DFT results

* inverse spinel cadmium stannate in Imma, #74: r²SCAN (remark: no self-trapped carrier was found) electron self-trapping energy 0.00 eV